First-principles data

According to r2SCAN+U shifted to the HSE06 gap, CaMnO3 (R-3) has an ordinary index no at 589 nm (E ⊥ c) of 2.35 and a real part of the refractive index for E ∥ c at 589 nm of 2.18.
According to r2SCAN+U shifted to the HSE06 gap, CuNiGe2O6 (C2/c, No. 15) has a refractive index for 589 nm light polarised at an angle of 34° to the a-axis of 1.87, a refractive index n along [010] at λ = 589 nm of 1.88 and a refractive index (589 nm, 47° from c) of 1.93.
According to r2SCAN shifted to the HSE06 gap, RbPdRhF6 (Imma) has a refractive index at 589 nm for light polarized along a of 1.74, a refractive index n along [010] at λ = 589 nm of 1.78 and a real part of the refractive index for E ∥ c at 589 nm of 1.75.
According to r2SCAN shifted to the HSE06 gap, KTl2Zn2F7 (I4/mmm, No. 139) has an ordinary index no at 589 nm (E ⊥ c) of 1.77 and a real part of the refractive index for E ∥ c at 589 nm of 1.76.
According to r2SCAN+rVV10 shifted to the HSE06 gap, AgBiTeSe (P63mc, No. 186) has an ordinary index no at 589 nm (E ⊥ c) of 5.21 and a real part of the refractive index for E ∥ c at 589 nm of 4.61.
At the r2SCAN+rVV10 shifted to the HSE06 gap level, K2BeSe2 (Ibam) shows a refractive index at 589 nm for light polarized along a of 2.06, a refractive index n along [010] at λ = 589 nm of 2.07 and a real part of the refractive index for E ∥ c at 589 nm of 2.13.
At the r2SCAN shifted to the HSE06 gap level, Ta4Ir5Sb5 (I-4) shows an ordinary index no at 589 nm (E ⊥ c) of 4.66 and a real part of the refractive index for E ∥ c at 589 nm of 4.67.
According to r2SCAN shifted to the HSE06 gap with spin–orbit coupling, Ac3O4At (P4/mmm, No. 123) has an ordinary index no at 589 nm (E ⊥ c) of 2.21 and a real part of the refractive index for E ∥ c at 589 nm of 2.10.
At the r2SCAN shifted to the HSE06 gap with spin–orbit coupling level, Ba2BiI (R-3m, No. 166) shows an ordinary index no at 589 nm (E ⊥ c) of 2.68 and a real part of the refractive index for E ∥ c at 589 nm of 2.93.
According to r2SCAN+rVV10 shifted to the HSE06 gap, Ba2InTiTe5 (Cmc21) has a refractive index at 589 nm for light polarized along a of 3.92, a refractive index n along [010] at λ = 589 nm of 3.36 and a real part of the refractive index for E ∥ c at 589 nm of 3.50.
According to r2SCAN+U shifted to the HSE06 gap, La3CeO4Cl4 (Pmm2, No. 25) has a refractive index at 589 nm for light polarized along a of 1.96, a refractive index n along [010] at λ = 589 nm of 1.95 and a real part of the refractive index for E ∥ c at 589 nm of 1.92.
According to r2SCAN+U shifted to the HSE06 gap, LiYCoF6 (P42nm, No. 102) has an ordinary index no at 589 nm (E ⊥ c) of 1.48 and a real part of the refractive index for E ∥ c at 589 nm of 1.50.
According to r2SCAN shifted to the HSE06 gap, PdSeO3 (Pnma) has a refractive index at 589 nm for light polarized along a of 2.37, a refractive index n along [010] at λ = 589 nm of 2.55 and a real part of the refractive index for E ∥ c at 589 nm of 2.19.
At the r2SCAN+rVV10 shifted to the HSE06 gap level, C17H12ClNO5 (P-1, No. 2) shows a 589 nm refractive index along an indicatrix axis inclined at 22° to b of 1.66, a refractive index for 589 nm light polarised at an angle of 38° to the a-axis of 1.83 and a refractive index (589 nm, 40° from c) of 2.04.
According to r2SCAN+rVV10 shifted to the HSE06 gap, PbLa2I2 (P-3m1, No. 164) has an ordinary index no at 589 nm (E ⊥ c) of 2.04 and a real part of the refractive index for E ∥ c at 589 nm of 3.20.
At the r2SCAN+U shifted to the HSE06 gap level, Cr2VMoO6 (R3, No. 146) shows an ordinary index no at 589 nm (E ⊥ c) of 2.48 and a real part of the refractive index for E ∥ c at 589 nm of 2.49.
According to r2SCAN+rVV10 shifted to the HSE06 gap, CsLiPuBr6 (P-31c) has an ordinary index no at 589 nm (E ⊥ c) of 1.91 and a real part of the refractive index for E ∥ c at 589 nm of 1.83.
At the r2SCAN+U shifted to the HSE06 gap level, Na2Ni5O10 (P-1, No. 2) shows a 589 nm refractive index along an indicatrix axis inclined at 29° to b of 2.36, a refractive index for 589 nm light polarised at an angle of 20° to the a-axis of 4.17 and a refractive index (589 nm, 58° from c) of 3.71.
According to r2SCAN+rVV10 shifted to the HSE06 gap, BaPaBr6 (C2/m) has a refractive index n along [010] at λ = 589 nm of 1.77, a refractive index (589 nm, 8° from c) of 1.80 and a refractive index (589 nm, nearly ⊥ bc plane) of 1.81.
According to r2SCAN+U shifted to the HSE06 gap, KLiWF6 (C2/c) has a refractive index (589 nm, 26° from c) of 1.48, a 589 nm refractive index along an indicatrix axis inclined at 3° to b of 1.49 and a refractive index for 589 nm light polarised at an angle of 27° to the a-axis of 1.50.
At the r2SCAN+rVV10 shifted to the HSE06 gap level, Ba3Sr3Sb4As2 (P-62m, No. 189) shows an ordinary index no at 589 nm (E ⊥ c) of 2.93 and a real part of the refractive index for E ∥ c at 589 nm of 3.60.
At the r2SCAN+rVV10 shifted to the HSE06 gap level, Ca2CdSb2 (Pnma, No. 62) shows a refractive index at 589 nm for light polarized along a of 4.13, a refractive index n along [010] at λ = 589 nm of 4.34 and a real part of the refractive index for E ∥ c at 589 nm of 4.72.
According to r2SCAN+rVV10 shifted to the HSE06 gap, FrRbI2 (R-3m, No. 166) has an ordinary index no at 589 nm (E ⊥ c) of 1.75 and a real part of the refractive index for E ∥ c at 589 nm of 1.76.
According to r2SCAN+rVV10 shifted to the HSE06 gap, C16H13BrFN3O2S (P-1, No. 2) has a refractive index for 589 nm light polarised at an angle of 33° to the a-axis of 1.55, a 589 nm refractive index along an indicatrix axis inclined at 30° to b of 1.94 and a refractive index (589 nm, 31° from c) of 2.48.